Within HSE06 hybrid DFT, ZnHg2BeTe4 (P-4m2) is found to have a D_calc of 6.789 g/cc, a ⟨dNN⟩ of 2.645 Å, a unit-cell parameter a of 4.367 Å, a c-axis length of 12.65 Å and an average Be-site bond length (4 nearest neighbors) of 2.523 Å.